| Formula | System | Method | Remark | E_rel (reference: AbC AbC stacking) [meV per unit cell] | van der Waals gap (distance between facing atomic planes) [Å] |
|---|---|---|---|---|---|
| AbC/BcA-stacked ZrSSe over SnS2 (Se, Zr and S planes from the bottom up) | stacking order: bottom → top, anions: uppercase, in-plane lattices: strained to match | optB86b-vdW | not checked against measurements; sensitive to the choice of valence shells | 19.69 | 3.057 |